{"compound": "TlVWO6", "space_group": "Ima2", "system": "temperature: 1200", "method": "PET-MAD corrected by r²SCAN, by heating in classical dynamics", "first structural phase transition temperature (change in average-structure symmetry, MD with a DFT-corrected MLIP) [K]": 262}
{"compound": "Hf3TiO8", "space_group": "I-42m", "method": "the Bethe-Salpeter equation (on r²SCAN's bands)", "BSE-calculated electron–hole binding energy of the lowest-lying spin-singlet exciton [eV]": 0.870, "energy offset ΔE of the lowest optically bright exciton from the lowest singlet state [meV]": 0.000, "total oscillator strength of the lowest bright exciton [per nm³]": 0.14, "lowest bright exciton oscillator strength for optimally polarised light [per nm³]": 0.2, "ΔE_ST [meV]": 116.5}